Simulation summary

the gas-phase reaction Se(NiPr2)2 → Se(NHiPr)(NiPr2) + propene / ωB97M-V//PBE0-D3(BJ) (remark: not checked against measurements) / activation enthalpy at 298 K (one step): 268.5 kJ/mol / Gibbs energy of activation at 298 K and 1 bar (one step): 272 kJ/mol / Gibbs energy of activation at 500 K and 1 bar (one step): 273 kJ/mol / Gibbs energy of activation at 700 K and 1 bar (one step): 274 kJ/mol
pristine Si(001)(2×1), band of the antisymmetric C-H stretch of CH3 bonded to Si (2 modes per cell) at the reacting site after the step SiH3CH3(g) → SiH2CH3* + H* (at neighbouring atoms of two dimers in one row (bare Si and bare Ge)), computational cell 2.4 nm² in area / r2SCAN+rVV10 (remark: the product may have lower forms) / mean length of the stretching bonds: 1.094 Å / Cartesian force constant between the bond's two atoms (along the bond): 30.2 eV/Å²
gas-phase fragmentation of the Ti(SH)4⁻ anion to Ti(SH)3⁻ and neutral SH / ωB97M-V//ωB97X-D3(BJ) (remark: not checked against measurements; unsure, as CCSD(T) disagrees) / dissociation energy at 0 K: 3.57 eV
monoclinic HfO2, complex of sulfur incorporated on the oxygen sublattice and the hydrogen interstitial, charge +3, at a 3-fold site of O, C1 symmetry, atom: the defect's S, with 1 O and 3 Hf as neighbours / r2SCAN / on-site force constant (stiffest axis, with all other atoms held): 27.0 eV/Å² / on-site force constant (middle axis, with all other atoms held): 14.5 eV/Å² / on-site force constant (softest axis, with all other atoms held): 9.88 eV/Å²
CoSi2, open step along [11-2] on the (111) surface, fluorite phase, stoichiometric monolayer step from vicinal (375), unreconstructed 9.4 Å terraces topped by an intact Si-Co-Si triple layer, edge termination ranked second in stability by PBEsol at the middle of the chemical potential range, its most undercoordinated atom Si with 5 neighbors / RPBE on rescaled PBEsol geometries (remark: the same calculation in r2SCAN+rVV10 missed its lab check) / step formation energy per period: 1488 meV / step formation energy per length: 225.6 meV/Å
amorphous InGaZnO4 with 6.9 OH groups/nm², surface Ga atom (bonded to 4 O, and to N of the adsorbate; 1.1 Å below the adsorbate-free surface's top heavy atom) beside the adsorbed product of the step O-In(NMe2)2* + H2O → O-In(NMe2)(OH)* + HNMe2 (earlier: In(NMe2)3 monomer binds at O-H and loses NMe2 as HNMe2), at a coverage of 0.86/nm² / HSE06 ΔSCF on r2SCAN+rVV10 geometries (remark: its lab check passed, but had no case like this; one small patch, and a learned potential made the glass; the surface is metastable, as it has a lower form; its calibration, in a metal, may not carry over; the product may have lower forms) / core-level Ga 2p3/2 binding energy (from the vacuum level of the adsorbate-free surface, calibrated to one measured line): 1122.00 eV
chlorine adsorption system on fcc copper (110) with one adsorbed atom per cell, periodic surface cell of 108 Å² / PBEsol + Boltzmann transport (remark: the same calculation in r2SCAN missed its lab check) / diffuseness 1 - p of electron scattering (share of drift momentum lost, 0 if specular): 0.192 / added resistivity times thickness per surface of a thick film (averaged over current directions): 2.52 μΩ cm nm / added resistivity times thickness per surface of a thick film (current along [1-10]): 1.72 μΩ cm nm / added resistivity times thickness per surface of a thick film (current along [001]): 3.32 μΩ cm nm / diffuse-scattering cross-section per defect: 8.7 Å² / rise in resistivity times thickness over the clean surface's, scaled to one defect per nm²: 1.14 μΩ cm nm
thermal ALD of RuAl on Al-terminated RuAl(100) from Ru(dmbd)(CO)3, then AlH(CH3)2, doses: 10 Pa for 2 s then 100 Pa for 10 s, with 5 s purges, dmbd: 2,3-dimethylbutadiene / a mean-field microkinetic model on rev-vdW-DF2 (worse than guessing on published processes) (remark: this model missed its lab check; growth from the precursor alone may be false; the model has no sink for the precursor's carbon, so any that stays limits growth; some by-products' volatility is assumed; unlimited, CVD-like growth from an endless supply of gas, off the film's composition, with solid C favoured; the co-reactant alone keeps depositing its own metal) / net Al growth per cycle (400 °C): 1800 atoms/nm² / net Ru growth per cycle (400 °C): 0.16 atoms/nm²
gaseous BiF2⁺, singlet, cation of: bismuth difluoride / ωB97X-D3(BJ) / Bi-F distance (center to ligand): 1.934 Å / F-Bi-F angle: 95 degrees
ML PtS2/ML Ga2S3 vdW heterostructure (Ga2S3 in the polar α-In2Se3 phase), 1×1 on 1×1 supercell, polar layer strained to match, polarization pointing away from PtS2, which sits on the sixfold-coordinated side / HSE06 on r2SCAN+rVV10 geometries (remark: not checked against measurements) / valence band maximum relative to the vacuum above (at 0.27 of the way from Γ to K): -6.922 eV / share of the valence band maximum on layer 1 from the bottom: 14 % / share of the valence band maximum on layer 2 from the bottom: 86 % / conduction band minimum relative to the vacuum above (at M): -4.817 eV / share of the conduction band minimum on layer 1 from the bottom: 97 % / share of the conduction band minimum on layer 2 from the bottom: 3 %
single aluminum adatom on the aluminum/nickel-terminated (211) face of CsCl-structured NiAl, ideal, unreconstructed surface / RPBE + transition-state theory with r2SCAN vibrations (remark: the same calculation in r2SCAN missed its lab check on pure metals' adatoms) / log10 of the defect's own diffusion coefficient in cm²/s at 300 °C (along [01-1]): -11.3 / log10 of the surface mass-transport diffusivity δD in cm³/s at 100 °C (along [01-1], stoichiometric crystal): -28.7 / log10 of the surface mass-transport diffusivity δD in cm³/s at 300 °C (along [01-1], stoichiometric crystal): -21.8 / log10 of the surface mass-transport diffusivity δD in cm³/s at 400 °C (along [01-1], stoichiometric crystal): -19.9
r-TiO2 (rutile phase), P1 structure, (101) film constrained to the MoO2 lattice, directions refer to the ideal rutile cell, single-domain response at fixed strain and 0 K / PBEsol (remark: the same calculation in r2SCAN+rVV10 missed its lab check; undoped rutile TiO2 comes out much too soft) / lowest principal static permittivity: 77.6 / middle principal static permittivity: 101 / highest principal static permittivity: 212